Computed values

With LDA, we obtain for a neutral Tl vacancy in TlCdZrF7 (Cmcm) (40-atom cell) a net spin moment of the cell of 1 μB and a largest spin moment on one atom of 0.555 μB. Calculations on Ca6Ag16N (Im-3m) with TASK yield a density of states within about 0.4 eV of the Fermi level of 0.320 states/eV per atom. With PET-OMat-S (machine-learned potential), we obtain for ordered Nb2Se1.5S1.5 (Pm) a volume of 19.7 Å³ per atom. With WC, we obtain for Y5In3 (C2/c) (remark: doubtful: the average over energy may be far from the value at the Fermi level itself, and can even change the other way) a density of states within about 0.4 eV of the Fermi level of 1.041 states/eV per atom. With r²SCAN, we obtain for Ta3HfO8 (Pmmm) a density of states within about 0.4 eV of the Fermi level of 0.373 states/eV per atom. With vdW-DF2, we obtain for the Co_Ni defect in NbNi2Al5 (C2/m) (1 out of 8) (remark: doubtful: it includes the strain energy of another functional's geometry) a substitution energy of 0.11 eV. With MACE-MPA-0 (machine-learned potential), we obtain for ScCoTiSi2 (C2/m) a shear modulus (Hill average) of 83.76 GPa, a Young's modulus (Hill average) of 210.6 GPa, a Poisson's ratio (Hill average) of 0.257, a longitudinal speed of sound in a polycrystal of 7.412 km/s, a transverse speed of sound in a polycrystal of 4.237 km/s and an elastic Debye temperature of 570.9 K. With MACE-MPA-0 (machine-learned potential), we obtain for the (110) surface of Hf2PdAu3 (P4mm) (9.9 Å film) a surface energy of 1.20 J/m². With LDA, we obtain for the (100) surface of BaMgAsF (P4/nmm) (13.1 Å film) an ionization potential of 3.98 eV. Calculations on Ti4SiGeW2C8 (Cm) with OFR2 yield a density of states within about 0.4 eV of the Fermi level of 0.308 states/eV per atom. Calculations on the (11-20) surface of RbGeO6I (P312) (10.1 Å film) with r²SCAN yield a surface energy of 0.88 J/m². With PBEsol+DMFT, we obtain for pyrite-type RuO2 a largest lasting moment of a d shell in the paramagnet of 0.554 μB, a largest instantaneous moment of a d shell of 1.683 μB and a mass enhancement of the quasiparticles of 1.695.